DFT results

pristine CoSi₂(111) terminated by a complete Si–Co–Si triple layer, Cl atom (in Cl2W; bonded to W, and to Si of the surface) of reacted WCl5 (split into Cl2W (on Co and Si), 2 × Cl (on Si) and Cl (on Co and Si)), coverage 0.91 per nm² | r2SCAN on r2SCAN+rVV10 geometries (remark: other products may be lower) | ground-state Bader charge of Cl -0.66 e | Bader charge of Cl with the core hole (hole charge included) -0.07 e | number of electrons gained by the adsorbate on core-hole formation from Bader analysis, which overestimates the charge transfer 0.65
α-cristobalite SiO2(101) with 4.9 single silanols per nm², Cl atom (in Cl3H2HfO3Si; bonded to Si; one of 3 alike) of the adsorbed product of the step Hf-O-H* + SiCl4 → Hf-O-SiCl3* + HCl (earlier: HfCl4 binds at O-H and loses Cl as HCl, then H2O replaces the grafted group's Cl with OH, releasing HCl (three times)), coverage 0.61 per nm² | r2SCAN on r2SCAN+rVV10 geometries (remark: the product may have lower forms) | ground-state Bader charge of Cl -0.74 e | Bader charge of Cl with the core hole (hole charge included) 0.03 e | number of electrons gained by the adsorbate on core-hole formation from Bader analysis, which overestimates the charge transfer 0.06
bare (110)-oriented molybdenum surface, Cl atom (bonded to Si, and to Mo of the surface; one of 2 alike) of intact adsorbed Si(nPr)Cl3, coverage 0.89 per nm² | r2SCAN on r2SCAN+rVV10 geometries (remark: at best metastable, as a reacted form is lower) | ground-state Bader charge of Cl -0.77 e | Bader charge of Cl with the core hole (hole charge included) -0.17 e | number of electrons gained by the adsorbate on core-hole formation from Bader analysis, which overestimates the charge transfer 0.50
clean monoclinic HfO₂(-111) surface, Cl atom (bonded to Si, and to Hf of the surface) of intact adsorbed SiMe3Cl, coverage 0.76 per nm² | r2SCAN on r2SCAN+rVV10 geometries (remark: at best metastable, as a reacted form is lower) | ground-state Bader charge of Cl -0.78 e | Bader charge of Cl with the core hole (hole charge included) -0.03 e | number of electrons gained by the adsorbate on core-hole formation from Bader analysis, which overestimates the charge transfer 0.11
β-Si3N4(0001) with 6.0 NH2 and 6.0 NH per nm², Cl atom (bonded to Ge; Cl-Ge 2.19 Å; one of 2 alike) of intact adsorbed GeCl4, coverage 0.67 per nm² | r2SCAN on r2SCAN+rVV10 geometries (remark: a bond of the surface opens) | ground-state Bader charge of Cl -0.54 e | Bader charge of Cl with the core hole (hole charge included) 0.10 e | number of electrons gained by the adsorbate on core-hole formation from Bader analysis, which overestimates the charge transfer 0.18
clean Si(100)-p(2×2) surface with asymmetric dimers, Cl atom (bonded to Si of the surface) of the adsorbed product of the step SiMe3Cl → SiMe3* + Cl*, coverage 0.85 per nm² | r2SCAN on r2SCAN+rVV10 geometries (remark: the product may have lower forms) | ground-state Bader charge of Cl -0.77 e | Bader charge of Cl with the core hole (hole charge included) -0.04 e | number of electrons gained by the adsorbate on core-hole formation from Bader analysis, which overestimates the charge transfer 0.18
bare (0001)-oriented ruthenium surface, Cl atom (in Cl3Mo; bonded to Mo, and to Ru of the surface; Cl-Mo 2.36 Å, Cl-surface Ru 2.57 Å) of the adsorbed product of the step MoCl4* → MoCl3* + Cl* (earlier: MoCl5 dissociates at its bond to Cl), coverage 0.99 per nm² | r2SCAN on r2SCAN+rVV10 geometries (remark: the product may have lower forms) | ground-state Bader charge of Cl -0.54 e | Bader charge of Cl with the core hole (hole charge included) -0.03 e | number of electrons gained by the adsorbate on core-hole formation from Bader analysis, which overestimates the charge transfer 0.74
bare RuAl(110), Cl atom (in ClIn; bonded to In, and to Ru of the surface) of reacted InCl3 (split into ClIn (on Ru) and 2 × Cl (on Al and Ru)), coverage 1.00 per nm² | r2SCAN on r2SCAN+rVV10 geometries (remark: other products may be lower) | ground-state Bader charge of Cl -0.57 e | Bader charge of Cl with the core hole (hole charge included) -0.03 e | number of electrons gained by the adsorbate on core-hole formation from Bader analysis, which overestimates the charge transfer 0.65